{"formula": "the reaction BHF2* → BHF* + F* on Ru(0001)", "xc": "rev-vdW-DF2", "remark": "this method missed its lab check; a reactant or product has no intact minimum", "activation barrier relative to the adsorbed reactant [eV]": 0.68, "transition-state energy relative to the gas-phase reactant [eV]": -0.29}
{"formula": "reaction MoHCp(CO)2* → MoCp(CO)2* + H* on Mo(110)", "xc": "RPBE//rev-vdW-DF2", "remark": "the top lies below the separated reactants or products", "activation barrier relative to the adsorbed reactant [eV]": -0.02}